Computed values

ordered GaP0.8As0.2 (space group R3m)
functional: DFT-r2SCAN
electron effective mass: 0.31 m0

NaK2F3 (space group I4/mmm)
functional: DFT-HSE06
electron effective mass: 0.56 m0

RbAuO2 (space group C2/m)
functional: TASK
electron effective mass: 1.25 m0

CuAl2Se3Cl (space group Cm)
functional: TPSS
electron effective mass: 0.21 m0

Mg2PbSiP4 (space group I-4)
functional: DFT-PBEsol
electron effective mass: 0.34 m0

LiAlTe2 (space group P-3m1)
functional: AM05
electron effective mass: 0.26 m0

Ga4AlP5 (space group I-4m2)
functional: optB88-vdW
electron effective mass: 0.13 m0

half-Heusler NbIrGe (space group F-43m)
functional: TASK
electron effective mass: 0.25 m0

ordered Mg0.2Cd0.2Zn0.6O (space group Imm2)
functional: DFT-r2SCAN
electron effective mass: 0.21 m0

SrLaLiSSe2 (space group Cmcm)
functional: vdW-DF-C09
electron effective mass: 0.50 m0

Be2AuGaSe4 (space group I-42m)
functional: DFT-r2SCAN
electron effective mass: 0.16 m0

PbZn3SSe3 (space group Pmm2)
functional: DFT-PBEsol
electron effective mass: 0.29 m0

Zn6S2Te3Se (space group Cm)
functional: DFT-r2SCAN
electron effective mass: 0.16 m0

ordered Mo0.75W0.25N2 (space group P-6m2)
functional: optB86b-vdW
remark: doubtful
electron effective mass: 0.63 m0

half-Heusler TiIrAs
functional: HSE12s
electron effective mass: 0.32 m0

LiAgAl2S4 (space group I-4)
functional: DFT (LDA)
electron effective mass: 0.30 m0